First-principles data

Formula	System	Method	Remark	Mean interplanar spacing of cation planes 1 and 2 over both film surfaces, indexed from each surface inwards [Å]	Mean interplanar spacing of cation planes 2 and 3 over both film surfaces, indexed from each surface inwards [Å]	Mean interplanar spacing of cation planes 3 and 4 over both film surfaces, indexed from each surface inwards [Å]	Mean interplanar spacing of cation planes 4 and 5 over both film surfaces, indexed from each surface inwards [Å]	Mean interplanar spacing of cation planes 5 and 6 over both film surfaces, indexed from each surface inwards [Å]	Mean interplanar spacing of cation planes 6 and 7 over both film surfaces, indexed from each surface inwards [Å]
vacuum-separated Hf0.5Zr0.5O2 (100) slab containing 16 cation planes and constructed from the tetragonal structure (space group P42/nmc)	orientation given in the axes of a 3.6 × 3.6 × 5.2 Å cell, Hf planes alternating with Zr planes, both faces clean	r2SCAN+rVV10	not checked against measurements	1.199	2.386	1.454	2.064	1.629	1.909